Calculated properties

At the MACE-MPA-0 (machine-learned potential) level, tetragonal NiCo<sub>3</sub>Cu<sub>4</sub> in P4/mmm, No. 123 shows an elastic stiffness constant C<sub>44</sub> of 108.8 GPa.

According to PET-MAD-S 1.6 (machine-learned potential), PbCdSeTe in R3m has an elastic stiffness constant C<sub>44</sub> of 18.47 GPa, a ν<sub>H</sub> of 0.335, a polycrystalline longitudinal sound velocity of 3.063 km/s, a transverse sound velocity v<sub>t</sub> of the polycrystalline aggregate of 1.527 km/s and a Θ<sub>D</sub> (elastic) of 166.6 K.